Compound  Symmetry  System  Method  Remark  Result  experimental value
ordered Ga0.75Al0.25P  #156  -  PBE0@PBE  -  theoretical largest gap near E_F 2.894 eV; theoretical E_gap (HOMO-LUMO) 2.894 eV  -
Sr2HfSiO6  Fm-3m  (110) surface, 5.5 Å film  HSE06@PBE  -  conduction band minimum below the vacuum level 2.85 eV  -
CdAs(010) surface  #61  t_film = 11.7 Å  HSE06@PBE  -  theoretical direct band gap 1.071 eV  -
MgAl2(0001) surface  #164  t_film = 21.5 Å  PBEsol  -  work function φ 4.08 eV  -
β-Sn3N4  P63/m  (0001) surface, 3.5 Å film  PBE  -  theoretical energy band gap 1.14 eV  bulk Sn3N4 (γ, spinel, Fd-3m): band gap 1.6 eV (direct, approximate)
wurtzite AlSb  P63mc  (11-20) surface, 6.5 Å film  r2SCAN  -  surface energy per unit area 0.62 J/m2  -
WMoS4  Pmmn  -  PBE+D3(BJ)  -  E_form -0.98 eV atom⁻¹  -
Cd2Zn4S3Te3  #8  mercury dopant on a cadmium site (next to 2 S and 2 Te), site fraction 1/6  r2SCAN  -  theoretical largest gap near E_F 0.948 eV; theoretical E_gap (HOMO-LUMO) 0.948 eV  -
HfSn3O8  #10  nitrogen dopant on an oxygen site (site 3 of 4), 12.5% N doping  r2SCAN  -  net magnetic moment of the simulation cell (spin only) 1 μ_B; largest local spin magnetic moment μ_spin 0.622 μ_B  -
3R-MoSSe  R3m  -  PBE+D3(BJ)  -  E_form -0.85 eV atom⁻¹  -
MnP-type tungsten phosphide(100) surface  -  t_film = 5.7 Å  PBEsol  -  theoretical energy band gap 0.00 eV  bulk WP (B31, Pnma): band gap 0 eV (a metal, no gap)
potassium niobate (KNbO3)  #6  hafnium dopant on a niobium site, doped at 1 in 6, biaxially strained by +2.25% in the (001) plane  HSE06  -  theoretical largest gap near E_F 3.255 eV; theoretical E_gap (HOMO-LUMO) 0.000 eV  -
Hf8C5  #166  -  MACE-MPA-0 (machine-learned potential)  -  E_form -0.81 eV atom⁻¹  -
ordered CuIn0.5Ga0.5O2  #51  lead dopant on a gallium site, site fraction 1/4  rev-vdW-DF2  -  theoretical E_gap (HOMO-LUMO) 0.000 eV  -
Li2TiMoO6  #146  -  PBEsol  -  theoretical energy band gap 2.57 eV  -
MgCd3Zn4O8  Cm  neutral Zn vacancy (site 1 of 3), 32-atom cell  PBEsol  doubtful: the moment doesn't fit the electron count, so bands are partly filled on this k-mesh  net magnetic moment of the simulation cell (spin only) 1.773 μ_B; largest local spin magnetic moment μ_spin 0.317 μ_B  -
Ge2N2O  Cmc21  (010) surface, 11.6 Å film  PBEsol  -  surface energy per unit area 1.62 J/m2  -
CaCo2O4  #63  hydrogen dopant on an oxygen site (next to 4 Co), site fraction 1/24  LDA  -  electronic density of states near the Fermi level (within about 0.4 eV) 0.620 states/eV per atom  -
InGaNAs  #160  -  PBE+D3  doubtful: it includes the strain energy of another functional's geometry  E_form 0.16 eV atom⁻¹  -
Fe3NiI4Br4  -  two-dimensional structure  LDA  -  electronic density of states near the Fermi level (within about 0.4 eV) 1.062 states/eV per atom; spin polarization near the Fermi level -63.37 %; largest local spin magnetic moment μ_spin 3.357 μ_B  -
boron phosphide (BP)  -  two-dimensional structure  PBE+D3  -  conduction band minimum below the vacuum level 4.18 eV  -
CsKSBr3I3  #160  -  SevenNet-l3i5+D3(BJ) (machine-learned potential)  -  bulk modulus B_0 13 GPa  -
ordered W0.5Mo0.5C  #25  phosphorus dopant on a carbon site (next to 4 Mo and 2 W), 6.25% P doping  PBEsol  -  unit-cell parameter a 2.841 Å; cell length b 2.919 Å; lattice parameter c 5.049 Å; avg. dopant–NN distance (6 neighbors) 2.299 Å; change in average atomic volume 2.475 %  -
ordered In0.5Al0.5As0.5Sb0.5  #160  neutral vacant antimony site, biaxial ε_∥ = -1.2%, (0001) plane in the ordered lattice's basis, cell size 28 atoms  r2SCAN  -  theoretical largest gap near E_F 0.560 eV; theoretical E_gap (HOMO-LUMO) 0.000 eV  -